Task: estimate the r2SCAN+U+rVV10 result for rhombohedral chromic bromide (300 K).
Answer: frequency below which heat is carried in 100 nm grains (50%) 53 cm-1 and frequency below which heat is carried in 100 nm grains (90%) 121 cm-1